## amorphous Si3N4 with 4.3 NH2 and 4.3 NH per nm², tricarbonyl(cycloheptatriene)molybdenum adsorbed, 1.16 nm² cell
transition-state theory on optB88-vdW//r2SCAN+rVV10 results
remark: not checked against measurements; one patch of a glass that a learned potential made; the slab has a lower form
Arrhenius activation energy of molecular desorption (250 °C): 0.89 eV
log10 of the rate constant of molecular desorption in s⁻¹ (150 °C): 7.2
log10 of the rate constant of molecular desorption in s⁻¹ (250 °C): 9.2
log10 of the rate constant of molecular desorption in s⁻¹ (350 °C): 10.6
log10 of the rate constant of molecular desorption in s⁻¹ (450 °C): 11.5

## bare Ru(0001), acetic acid adsorbed, 1.01 nm² cell
transition-state theory on r2SCAN+rVV10 results
Arrhenius activation energy of molecular desorption (250 °C): 1.04 eV
log10 of the prefactor of molecular desorption in s⁻¹ (250 °C): 16.7
log10 of the rate constant of molecular desorption in s⁻¹ (150 °C): 4.2
log10 of the rate constant of molecular desorption in s⁻¹ (250 °C): 6.6
log10 of the rate constant of molecular desorption in s⁻¹ (350 °C): 8.2
log10 of the rate constant of molecular desorption in s⁻¹ (450 °C): 9.3

## bare W(110), tetrakis(dimethylamido)hafnium adsorbed on a full inhibitor layer of thiophene (bound by thiophene → C4H4S*; 2.7 per nm²), less one molecule per cell,, 1.48 nm² cell
transition-state theory on rev-vdW-DF2//r2SCAN+rVV10 results
remark: not checked against measurements; with estimated vibrations
Arrhenius activation energy of molecular desorption (250 °C): 0.83 eV
log10 of the rate constant of molecular desorption in s⁻¹ (150 °C): 9.2
log10 of the rate constant of molecular desorption in s⁻¹ (250 °C): 11.1
log10 of the rate constant of molecular desorption in s⁻¹ (350 °C): 12.4

## amorphous SiO2 with 4.1 OH per nm², trimethylindium adsorbed on a full inhibitor layer of (dimethylamino)trimethylsilane (bound by SiMe3(NMe2) + H* → SiC3H9* + C2H7N; 2.8 per nm²), 1.45 nm² cell
transition-state theory on HSE06-D3(BJ)//r2SCAN+rVV10 results
remark: not checked against measurements; one patch of a glass that a learned potential made; the slab has a lower form; with estimated vibrations
Arrhenius activation energy of molecular desorption (250 °C): 0.50 eV
log10 of the rate constant of molecular desorption in s⁻¹ (150 °C): 10.3
log10 of the rate constant of molecular desorption in s⁻¹ (250 °C): 11.5
log10 of the rate constant of molecular desorption in s⁻¹ (350 °C): 12.3

## amorphous MoO3 with 4.1 OH per nm² (a model of molybdenum's native oxide), MoCl5 adsorbed on a full inhibitor layer of ethanol (bound by EtOH + OH* → C2H5O* + H2O; 3.4 per nm²), less one molecule per cell,, 1.46 nm² cell
transition-state theory on optB88-vdW//r2SCAN+rVV10 results
remark: not checked against measurements; one patch of a glass that a learned potential made; with estimated vibrations
Arrhenius activation energy of molecular desorption (400 °C): 1.49 eV
log10 of the rate constant of molecular desorption in s⁻¹ (250 °C): 4.1
log10 of the rate constant of molecular desorption in s⁻¹ (400 °C): 7.3
log10 of the rate constant of molecular desorption in s⁻¹ (550 °C): 9.3

## hydroxylated (-111) surface of monoclinic ZrO2, with 4.5 bridging OH groups per nm², MoO2Cl2 adsorbed, slab cell with a surface area of 1.33 nm²
transition-state theory on ωB97M-V//r2SCAN+rVV10 results
remark: not checked against measurements; includes a rearrangement of the surface
Arrhenius activation energy of molecular desorption (250 °C): 2.59 eV
log10 of the rate constant of molecular desorption in s⁻¹ (150 °C): -12.9
log10 of the rate constant of molecular desorption in s⁻¹ (250 °C): -6.9
log10 of the rate constant of molecular desorption in s⁻¹ (350 °C): -3.0
log10 of the rate constant of molecular desorption in s⁻¹ (450 °C): -0.1

## (110)-oriented Mo with a (2×1) superstructure of O in threefold hollows (one O per two surface Mo atoms), HfCl4 adsorbed, slab cell with a surface area of 1.12 nm²
transition-state theory on optB88-vdW//r2SCAN+rVV10 results
remark: not checked against measurements
Arrhenius activation energy of molecular desorption (250 °C): 2.09 eV
log10 of the rate constant of molecular desorption in s⁻¹ (150 °C): -8.1
log10 of the rate constant of molecular desorption in s⁻¹ (250 °C): -3.3
log10 of the rate constant of molecular desorption in s⁻¹ (350 °C): -0.1
log10 of the rate constant of molecular desorption in s⁻¹ (450 °C): 2.2

## a-Al2O3 slab with 7.2 surface OH per nm², MoCl5 adsorbed on a full inhibitor layer of acetic acid (bound by AcOH + OH* → C2H3O2* + H2O; 5.4 per nm²), slab cell with a surface area of 1.11 nm²
transition-state theory on rev-vdW-DF2//r2SCAN+rVV10 results
remark: not checked against measurements; one patch of a glass that a learned potential made; the reference layer relaxed to a lower form; the slab has a lower form; with estimated vibrations
Arrhenius activation energy of molecular desorption (400 °C): 0.84 eV
log10 of the rate constant of molecular desorption in s⁻¹ (250 °C): 11.3
log10 of the rate constant of molecular desorption in s⁻¹ (400 °C): 13.1

## amorphous WO3, OH coverage 4.1 nm⁻² (native WOx model), MoO2Cl2 adsorbed on a full inhibitor layer of acetic acid (bound by AcOH + OH* → C2H3O2* + H2O; 3.4 per nm²), less one molecule per cell,, slab cell with a surface area of 1.46 nm²
transition-state theory on HSE06-D3(BJ)//r2SCAN+rVV10 results
remark: not checked against measurements; one patch of a glass that a learned potential made; with estimated vibrations
Arrhenius activation energy of molecular desorption (400 °C): 0.97 eV
log10 of the rate constant of molecular desorption in s⁻¹ (250 °C): 8.1
log10 of the rate constant of molecular desorption in s⁻¹ (400 °C): 10.2
log10 of the rate constant of molecular desorption in s⁻¹ (550 °C): 11.5

## Co(0001) (clean surface), tricarbonyl(trimethylenemethane)ruthenium adsorbed on a full inhibitor layer of bis(dimethylamino)dimethylsilane (bound by SiMe2(NMe2)2 → SiC6H17N2* + ½ H2; 0.7 per nm²), slab cell with a surface area of 1.47 nm²
transition-state theory on rev-vdW-DF2//r2SCAN+rVV10 results
remark: not checked against measurements; with estimated vibrations
Arrhenius activation energy of molecular desorption (250 °C): 2.29 eV
log10 of the rate constant of molecular desorption in s⁻¹ (150 °C): -9.1
log10 of the rate constant of molecular desorption in s⁻¹ (250 °C): -3.9
log10 of the rate constant of molecular desorption in s⁻¹ (350 °C): -0.3

## Pt(111) (clean surface), HfCl4 adsorbed on a full inhibitor layer of trimethoxy(propyl)silane (bound by Si(nPr)(OMe)3 → SiC6H15O3* + ½ H2; 1.8 per nm²), less one molecule per cell,, slab cell with a surface area of 1.67 nm²
transition-state theory on optB88-vdW//r2SCAN+rVV10 results
remark: not checked against measurements; with estimated vibrations
Arrhenius activation energy of molecular desorption (250 °C): 2.20 eV
log10 of the rate constant of molecular desorption in s⁻¹ (150 °C): -9.1
log10 of the rate constant of molecular desorption in s⁻¹ (250 °C): -4.0
log10 of the rate constant of molecular desorption in s⁻¹ (350 °C): -0.6

## amorphous HfO2 with 6.7 OH per nm², bis(ethylcyclopentadienyl)ruthenium adsorbed on a full inhibitor layer of bis(dimethylamino)dimethylsilane (bound by SiMe2(NMe2)2 + H* → SiC4H12N* + C2H7N; 1.7 per nm²), 1.19 nm² cell
transition-state theory on r2SCAN+rVV10 results
remark: not checked against measurements; one patch of a glass that a learned potential made; with estimated vibrations
Arrhenius activation energy of molecular desorption (250 °C): 0.68 eV
log10 of the prefactor of molecular desorption in s⁻¹ (250 °C): 18.2
log10 of the rate constant of molecular desorption in s⁻¹ (150 °C): 10.1
log10 of the rate constant of molecular desorption in s⁻¹ (250 °C): 11.7
log10 of the rate constant of molecular desorption in s⁻¹ (350 °C): 12.7

## Cu(111) (clean surface), bis(ethylcyclopentadienyl)ruthenium adsorbed on a full inhibitor layer of 3-hexyne (bound by hexyne → C6H9* + ½ H2; 2.7 per nm²), slab cell with a surface area of 1.48 nm²
transition-state theory on optB88-vdW//r2SCAN+rVV10 results
remark: not checked against measurements; with estimated vibrations
Arrhenius activation energy of molecular desorption (250 °C): 0.69 eV
log10 of the rate constant of molecular desorption in s⁻¹ (150 °C): 10.1
log10 of the rate constant of molecular desorption in s⁻¹ (250 °C): 11.6
log10 of the rate constant of molecular desorption in s⁻¹ (350 °C): 12.7

## Cu2O(100) with 5.6 bridging OH/nm² (model of native copper oxide), pyridine adsorbed, slab cell with a surface area of 1.43 nm²
transition-state theory on HSE06-D3(BJ)//r2SCAN+rVV10 results
remark: not checked against measurements
Arrhenius activation energy of molecular desorption (250 °C): 0.68 eV
log10 of the rate constant of molecular desorption in s⁻¹ (150 °C): 8.1
log10 of the rate constant of molecular desorption in s⁻¹ (250 °C): 9.6
log10 of the rate constant of molecular desorption in s⁻¹ (350 °C): 10.7
log10 of the rate constant of molecular desorption in s⁻¹ (450 °C): 11.4